DD-r2SCANH predicts that C4H5BrClN3 (P-1) has a computed smallest direct gap of 5.014 eV.
optB86b-vdW predicts that PbSrCu2Lu2Se6 (Amm2, no. 38) has a computed smallest direct gap of 1.404 eV.
DFT (PBEsol) predicts that Cd2Zn2SSe3 (P-42_1m, no. 113) (constrained to the Mg2Zn2SSe3 lattice) has a computed smallest direct gap of 0.988 eV.
Experimentally, unstrained SnO (P4/nmm) has a smallest direct gap of 2.27 eV. HSE06+D3(BJ) gives alpha-tin monoxide (P4/nmm, no. 129) (applied [001]–[110] shear of +1.2%) a computed smallest direct gap of 2.602 eV.
rev-vdW-DF2 predicts that Ga2STe2 (C2/m, no. 12) (applied [001]–[010] shear of +3.6%) has a computed smallest direct gap of 0.815 eV.
DD-r2SCANH predicts that tellurium hexafluoride (Im-3m, no. 229) (at 6 GPa) has a computed smallest direct gap of 11.65 eV.
evGW0@r2SCAN predicts that C7F5N (Pc, no. 7) has a computed smallest direct gap of 7.241 eV.
HSE06+D3(BJ) predicts that C16H10ZnN4O2 (P-1) (at 1 GPa) (remark: doubtful: the cell isn't fully relaxed) has a computed smallest direct gap of 3.367 eV and a hole mass (harmonic mean over directions) of 1.982 m_e.
r2SCAN meta-GGA predicts that Ca2Zr3O8 (C2/m) has a computed smallest direct gap of 4.445 eV.
HSE06 hybrid DFT gives NiCrF6 (R-3, no. 148) (-2% equibiaxial strain in (0001)) a computed smallest direct gap of 2.774 eV, a largest spin moment on one atom of 1.814 μB, an energy relative to the unstrained cell of 1.296 meV/atom and a mean in-plane stress, positive in tension of -0.881 GPa.
HSE06 hybrid DFT predicts that CdPb5Se3Te3 (P3m1, no. 156) has a computed smallest direct gap of 1.012 eV and a hole mass (harmonic mean over directions) of 0.207 m_e.
MGGAC predicts that BiLaRb2S4 (P2/m, no. 10) (at 2 GPa) has a computed smallest direct gap of 2.945 eV.
DD-RSH-CAM predicts that PtSn2S6 (P-3m1, no. 164) has a computed smallest direct gap of 2.355 eV.
HSE06 hybrid DFT gives Sc2TlInSe4 (P2/m) a computed smallest direct gap of 1.011 eV and a hole mass (harmonic mean over directions) of 0.214 m_e.
RS-DDH predicts that NiKO6I (P312, no. 149) has a computed smallest direct gap of 3.586 eV and a median energy of the optical transitions of 6.934 eV.
r2SCAN0 predicts that SrRbCsH4 (Cmcm, no. 63) has a computed smallest direct gap of 4.891 eV.
HISS+SOC gives C8H8O2Te2 (P-1, no. 2) a computed smallest direct gap of 0.903 eV.
WC gives Na4Y2ScInS8 (C2/m) (+2% biaxial strain in the (100) plane) a computed smallest direct gap of 1.063 eV.
r2SCAN meta-GGA gives TaBiS4 (Pnna, no. 52) a computed smallest direct gap of 0.295 eV.
Measurements on CdS (wurtzite, P63mc) find a band gap of 2.45 eV. PBEsol+SOC predicts that CdS (P42/mnm) has a computed smallest direct gap of 1.169 eV.
evGW0@PBEsol predicts that CuLiRbAs (P2_1/m, no. 11) ((001) plane strained biaxially by +3%, remaining dimensions unchanged) has a computed smallest direct gap of 1.469 eV.
HSE06 hybrid DFT gives AuCuO (P21/m) (-1% biaxial strain in the (100) plane) a computed smallest direct gap of 1.469 eV.
r2SCAN0 gives BeNa2GeP2 (P3m1, no. 156) a computed smallest direct gap of 3.301 eV and a median energy of the optical transitions of 5.597 eV.
HSE06+D3 predicts that C6H8O4 (P1, no. 1) (at 2 GPa) has a computed smallest direct gap of 4.783 eV.